## Ni5Ag3 (Cmmm)
r²SCAN results
net magnetization: 0.37 Bohr magnetons per atom

## MnNi5 (P4/mmm)
GGA-PBEsol results
remark: not the ground state
net magnetization: 0.46 Bohr magnetons per atom

## Co$_{2}$AuIn (#123)
r2SCAN+SOC results
net magnetization: 0.75 Bohr magnetons per atom

## hexagonal gadolinia (#164)
r²SCAN results
net magnetization: 2.80 Bohr magnetons per atom

## Ca$_{2}$RuZnO$_{6}$ (#87)
PBEsol+SOC results
net magnetization: 0.20 Bohr magnetons per atom

## NbCo$_{5}$ (#65)
r²SCAN results
net magnetization: 1.08 Bohr magnetons per atom

## CaCo$_{2}$P$_{2}$ (#139)
BEEF-vdW results
net magnetization: 0.25 Bohr magnetons per atom

## CrWPt$_{10}$ (#139)
GGA-PBEsol results
remark: doubtful
net magnetization: 0.09 Bohr magnetons per atom

## MgMoF$_{6}$ (#148)
GGA-PBEsol results
net magnetization: 0.25 Bohr magnetons per atom

## VCdI$_{4}$ (#12)
r2SCAN+D3(BJ) results
net magnetization: 0.50 Bohr magnetons per atom

## FeRuIr$_{6}$ (#65)
mBEEF results
remark: not the ground state
net magnetization: 0.44 Bohr magnetons per atom

## DySBr (#59)
r2SCAN+D3(BJ) results
net magnetization: 1.67 Bohr magnetons per atom

## L12 VNi$_{3}$
GGA-PBEsol results
net magnetization: 0.26 Bohr magnetons per atom

## RhCu$_{3}$ (#47), on the lattice of AuCu3
GGA-PBEsol results
net magnetization: 0.07 Bohr magnetons per atom

## TiTa$_{2}$V$_{3}$N$_{6}$ (#156), on the lattice of TiTa2Nb3N6
r2SCAN+D3(BJ) results
net magnetization: 0.08 Bohr magnetons per atom

## CoCrF6 (R-3), on the lattice of CoWF6
r²SCAN results
net magnetization: 0.76 Bohr magnetons per atom

## SrMn$_{2}$P$_{2}$ (#69)
HSE results
net magnetization: 1.95 Bohr magnetons per atom

## LaMnSi (#129), on the lattice of LaMnGe
WC results
net magnetization: 0.57 Bohr magnetons per atom
observed: unstrained LaMnSi (PbFCl type, P4/nmm): saturation moment per atom 0.08 μB

## AlNiPt2 (P4/mmm)
optB86b-vdW results
net magnetization: 0.14 Bohr magnetons per atom

## Fe$_{3}$Al$_{2}$Sn (#164)
HSE results
net magnetization: 1.16 Bohr magnetons per atom

## alpha-oxygen
r2SCAN+D3(BJ)+SOC results
net magnetization: 1.00 Bohr magnetons per atom

## TiMoS3Se (Cm), on the lattice of TiZrS3Se
r2SCAN+rVV10 results
net magnetization: 0.33 Bohr magnetons per atom

## Ca5VO6 (C2/m), -2% uniaxial strain along [010]
GGA-PBEsol results
remark: not the ground state
net magnetization: 0.25 Bohr magnetons per atom

## Cd$_{2}$MnI$_{5}$Cl (#8), +1.5% uniaxial strain along [100]
r2SCAN+rVV10 results
net magnetization: 0.56 Bohr magnetons per atom